DFT results

With DFT-r2SCAN, we obtain for monoclinic Cr4Mn2Ga3C3 in #15 a Bader volume averaged over Cr sites of 9.6 Å³, a Bader volume averaged over Mn sites of 10.2 Å³, a Bader volume averaged over Ga sites of 16.5 Å³ and a Bader volume averaged over C sites of 9.9 Å³. Calculations on monoclinic Ho2OsGe2 in #12 with DFT-r2SCAN yield a Bader volume averaged over Ho sites of 16.9 Å³, a Bader volume averaged over Os sites of 23.8 Å³ and a Bader volume averaged over Ge sites of 21.8 Å³. With DFT-r2SCAN, we obtain for Co2AuSi4 in R-3m a Bader volume averaged over Co sites of 12.8 Å³, a Bader volume averaged over Au sites of 21.7 Å³ and a Bader volume averaged over Si sites of 12.3 Å³. Calculations on tetragonal CaScAl2 in #123 with DFT-r2SCAN yield a Bader volume averaged over Ca sites of 14.8 Å³, a Bader volume averaged over Sc sites of 12.9 Å³ and a Bader volume averaged over Al sites of 30.3 Å³. With DFT-r2SCAN, we obtain for hexagonal Zr3Rh2Au3 in #189 a Bader volume averaged over Zr sites of 13.3 Å³, a Bader volume averaged over Rh sites of 19.6 Å³ and a Bader volume averaged over Au sites of 22.8 Å³. Calculations on monoclinic Sc2Mo3Si4 in #14 with DFT-r2SCAN yield a Bader volume averaged over Sc sites of 10.7 Å³, a Bader volume averaged over Mo sites of 16.4 Å³ and a Bader volume averaged over Si sites of 17.4 Å³. With r2SCAN+U, we obtain for monoclinic In5Np2Cl12 in #12 a Bader volume averaged over In sites of 28.7 Å³, a Bader volume averaged over Np sites of 20.4 Å³ and a Bader volume averaged over Cl sites of 30.4 Å³. Calculations on triclinic RaAuF6 in #2 with DFT-r2SCAN yield a Bader volume averaged over Ra sites of 26.6 Å³, a Bader volume averaged over Au sites of 13.1 Å³ and a Bader volume averaged over F sites of 14.0 Å³. With DFT-r2SCAN, we obtain for TiAs2 in Pnnm a Bader volume averaged over Ti sites of 10.0 Å³ and a Bader volume averaged over As sites of 20.8 Å³. With r2SCAN+rVV10, we obtain for monoclinic In4BiTe2 in #12 a Bader volume averaged over In sites of 28.1 Å³, a Bader volume averaged over Bi sites of 37.7 Å³ and a Bader volume averaged over Te sites of 39.3 Å³. Calculations on hexagonal Cs3Rb3Te2Se4 in #189 with r2SCAN+rVV10 yield a Bader volume averaged over Cs sites of 41.8 Å³, a Bader volume averaged over Rb sites of 30.7 Å³, a Bader volume averaged over Te sites of 54.0 Å³ and a Bader volume averaged over Se sites of 42.9 Å³. Calculations on tetragonal La2MgInN in #123 with DFT-r2SCAN yield a Bader volume averaged over La sites of 23.9 Å³, a Bader volume averaged over Mg sites of 9.1 Å³, a Bader volume averaged over In sites of 44.9 Å³ and a Bader volume averaged over N sites of 18.5 Å³. Calculations on tetragonal Na5AuO2Se in #123 with DFT-r2SCAN yield a Bader volume averaged over Na sites of 9.8 Å³, a Bader volume averaged over Au sites of 42.2 Å³, a Bader volume averaged over O sites of 17.4 Å³ and a Bader volume averaged over Se sites of 48.4 Å³. Calculations on orthorhombic Hf4CoGa3 in #25 with DFT-r2SCAN yield a Bader volume averaged over Hf sites of 15.7 Å³, a Bader volume averaged over Co sites of 19.2 Å³ and a Bader volume averaged over Ga sites of 20.4 Å³. Calculations on double perovskite NaGdMgWO6 with DFT-r2SCAN yield a Bader volume averaged over Na sites of 8.1 Å³, a Bader volume averaged over Gd sites of 13.7 Å³, a Bader volume averaged over Mg sites of 4.6 Å³, a Bader volume averaged over W sites of 8.6 Å³ and a Bader volume averaged over O sites of 13.4 Å³. With r2SCAN+rVV10, we obtain for tetragonal Ba5O4 in #87 a Bader volume averaged over Ba sites of 29.2 Å³ and a Bader volume averaged over O sites of 17.2 Å³. Calculations on tetragonal InAlF4 in #123 with DFT-r2SCAN yield a Bader volume averaged over In sites of 26.4 Å³, a Bader volume averaged over Al sites of 3.0 Å³ and a Bader volume averaged over F sites of 13.6 Å³. Calculations on monoclinic ZnIn6Ga3 in #14 with DFT-r2SCAN yield a Bader volume averaged over Zn sites of 17.5 Å³, a Bader volume averaged over In sites of 25.1 Å³ and a Bader volume averaged over Ga sites of 21.4 Å³. With DFT-r2SCAN, we obtain for orthorhombic WNi6Sb in #25 a Bader volume averaged over W sites of 13.9 Å³, a Bader volume averaged over Ni sites of 11.1 Å³ and a Bader volume averaged over Sb sites of 15.7 Å³. Calculations on Ba2SrNbO6 in P21/c with DFT-r2SCAN yield a Bader volume averaged over Ba sites of 24.0 Å³, a Bader volume averaged over Sr sites of 15.9 Å³, a Bader volume averaged over Nb sites of 8.8 Å³ and a Bader volume averaged over O sites of 15.2 Å³. Calculations on monoclinic Ag6AuIn2 in #12 with DFT-r2SCAN yield a Bader volume averaged over Ag sites of 17.9 Å³, a Bader volume averaged over Au sites of 21.4 Å³ and a Bader volume averaged over In sites of 17.8 Å³. With DFT-r2SCAN, we obtain for monoclinic Ba2Pd6PtSb in #12 a Bader volume averaged over Ba sites of 26.3 Å³, a Bader volume averaged over Pd sites of 21.2 Å³, a Bader volume averaged over Pt sites of 25.1 Å³ and a Bader volume averaged over Sb sites of 23.3 Å³. Calculations on CsTi2Cl7 in P2/c with r2SCAN+U+rVV10 yield a Bader volume averaged over Cs sites of 36.3 Å³, a Bader volume averaged over Ti sites of 9.6 Å³ and a Bader volume averaged over Cl sites of 29.0 Å³. Calculations on orthorhombic TiNb14Pt in #65 with DFT-r2SCAN yield a Bader volume averaged over Ti sites of 11.8 Å³, a Bader volume averaged over Nb sites of 17.7 Å³ and a Bader volume averaged over Pt sites of 23.9 Å³. With DFT-r2SCAN, we obtain for rhombohedral Bi6MoO12 in #148 a Bader volume averaged over Bi sites of 19.0 Å³, a Bader volume averaged over Mo sites of 8.7 Å³ and a Bader volume averaged over O sites of 14.2 Å³. Calculations on SrMgAgSn2 in I-4m2 with DFT-r2SCAN yield a Bader volume averaged over Sr sites of 21.3 Å³, a Bader volume averaged over Mg sites of 7.7 Å³, a Bader volume averaged over Ag sites of 26.9 Å³ and a Bader volume averaged over Sn sites of 38.4 Å³. With r2SCAN+rVV10, we obtain for SbOF3 in P42/mnm a Bader volume averaged over Sb sites of 8.6 Å³, a Bader volume averaged over O sites of 13.9 Å³ and a Bader volume averaged over F sites of 14.2 Å³. With r2SCAN+rVV10, we obtain for monoclinic Rb2TcI4Br2 in #12 a Bader volume averaged over Rb sites of 29.0 Å³, a Bader volume averaged over Tc sites of 15.2 Å³, a Bader volume averaged over I sites of 46.1 Å³ and a Bader volume averaged over Br sites of 36.4 Å³. With r2SCAN+rVV10, we obtain for monoclinic C10H18CaCl2F2N2O4 in #4 a Bader volume averaged over F sites of 16.1 Å³. Calculations on monoclinic Pd2Se3 in #12 with DFT-r2SCAN yield a Bader volume averaged over Pd sites of 18.5 Å³ and a Bader volume averaged over Se sites of 22.7 Å³. With DFT-r2SCAN, we obtain for Ni4AlAs3 in P-6m2 a Bader volume averaged over Ni sites of 13.1 Å³, a Bader volume averaged over Al sites of 6.8 Å³ and a Bader volume averaged over As sites of 17.5 Å³. With r2SCAN+rVV10, we obtain for tetragonal CsAt2F in #123 a Bader volume averaged over Cs sites of 37.2 Å³, a Bader volume averaged over At sites of 50.2 Å³ and a Bader volume averaged over F sites of 15.7 Å³.